Q: What does PBEsol give for AsClMg₂ (R3m) (in the Mg₂PCl lattice)?
A: The nearest-neighbor distance averaged over all atoms is 2.491 Å and the avg. NN distance at the As site (4 neighbors) is 2.458 Å.

Q: What does r2SCAN give for a sheet of Ti2S3Se?
A: The nearest-neighbor distance averaged over all atoms is 2.440 Å, the vertical distance between the top and bottom atoms is 2.966 Å, the unit-cell parameter a is 3.456 Å, the length of lattice vector b is 5.991 Å and the avg. NN distance at the Ti site (6 neighbors) is 2.458 Å.